DFT results

diamond-cubic Ge, neutral hydrogen at an interstitial site, 32-atom supercell, elemental reference states
functional: LDA
remark: doubtful: it includes the strain energy of another functional's geometry
defect formation enthalpy ΔH_f: 1.31 eV

NiO2, sheet, in-plane strain ε_xx = ε_yy = -1.5%
functional: PBEsol
E_vac − E_VBM: 8.20 eV

ordered W0.75Mo0.25Ge0.25Si1.75 [Amm2], titanium substitutional on tungsten (next to 10 Si), 1-in-6 replacement
functional: PBE
lattice parameter along the a axis: 3.239 Å
unit-cell edge length b: 6.486 Å
unit cell dimension c: 15.90 Å
average nearest-neighbor distance at the 10-coordinate dopant site: 2.628 Å
volume change per atom: 0.358 %

Nb3CN2 [P-6m2], neutral nitrogen self-interstitial, 24-atom supercell, elemental reference states
functional: MACE-MPA-0 (machine-learned potential)
defect formation enthalpy ΔH_f: 1.99 eV

GaAs, (110) film, thickness ≈ 8 Å
functional: LDA
E_vac − E_VBM: 5.24 eV

ordered K0.5Na0.5H, (110) film, roughly 10 Å in thickness, a {100} face of the cubic parent, outermost potassium substituted with rubidium
functional: LDA
electron affinity (EA): 0.96 eV

Ba2IrO4 [I4/mmm], neutral oxygen-site vacancy (next to 2 Ir), 35-atom supercell, elemental reference states
functional: r2SCAN
defect formation enthalpy ΔH_f: 3.47 eV

ordered Ge0.25Si0.75(100) surface [Pmn21], slab thickness 11.6 Å, H-passivated
functional: HSE06@PBE
electron affinity (EA): 3.35 eV

Fe2Co4Ni [C2/m], (100) surface, 9.9 Å film
functional: PBEsol
net magnetic moment μ: 1.79 μ_B/atom

ordered TaSi0.5Ge0.5 [Pmm2], gallium substitutional on silicon, 1-in-8 replacement
functional: PBEsol
density of states within about 0.4 eV of the Fermi energy: 0.375 states/eV per atom

AlS, sheet
functional: LDA
E_vac − E_VBM: 6.25 eV

2H-Si0.5Ge0.5
functional: PBEsol
lattice parameter along the a axis: 3.913 Å
unit cell dimension c: 6.460 Å
mass density: 3.905 g/cc
mean nearest-neighbour (NN) spacing: 2.401 Å
closest contact distance among atoms other than hydrogen: 2.401 Å

ordered Ga0.25Al0.75As [P2/m], neutral aluminum-site vacancy (site 1 of 3), supercell size: 32 atoms
functional: PBE
average outward displacement of the defect's nearest neighbors: 0.002 Å
maximum change in position of a host atom: 0.176 Å

CdZnSeTe [R3m], neutral Cd vacancy, 28-atom cell
functional: PBE+D4
remark: doubtful
M_tot per cell: 0.000 μ_B

ordered Sn0.5Si0.5O2(110) surface [I41/amd], film thickness 4.6 Å
functional: PBE
E_vac − E_VBM: 7.87 eV

TiBr3 [R-3], sheet, 1 layer
functional: LDA
E_vac − E_F: 5.30 eV

MoCoSi(110) surface [F-43m], film thickness 3.9 Å
functional: RPBE
remark: doubtful: it includes the strain energy of another functional's geometry
surface energy per unit area: 2.00 J m⁻²

In2PAs [R3m], (11-20) surface, 4.3 Å film
functional: PBEsol+D3(BJ)
E_vac − E_VBM: 5.30 eV

SnSi5C6 [P3m1], aluminum substitutional on tin, 1-in-4 replacement
functional: PBEsol
theoretical maximum bandgap in the neighbourhood of the Fermi energy: 0.878 eV
theoretical gap between the highest occupied and lowest unoccupied levels: 0.000 eV

ordered Ga0.8Al0.2As [R3m]
functional: optB88-vdW
remark: doubtful: it includes the strain energy of another functional's geometry
formation energy from the elements: -0.40 eV/atom

La4Sb3 [I-43d], neutral B interstitial, 28-atom cell
functional: WC
density of states within about 0.4 eV of the Fermi energy: 0.788 states/eV per atom

MgZnSiO4 [I212121], aluminum substitutional on zinc, 1-in-4 replacement
functional: PBEsol
substitution energy: -1.10 eV

YGaScInN4 [Pmm2]
functional: SCAN
remark: doubtful: it includes the strain energy of another functional's geometry
energy of mixing ΔE_mix (reference states: Y2ScInN4 and Ga2ScInN4, both in space group Pmmm): -18.27 meV/atom

ordered Na0.5Li0.5Ba0.75Sr0.25H3 [P-4m2], lead substitutional on lithium, 1-in-4 replacement
functional: PBE
lattice parameter along the a axis: 5.897 Å
unit cell dimension c: 8.533 Å
average nearest-neighbor distance at the 6-coordinate dopant site: 2.284 Å
volume change per atom: 8.260 %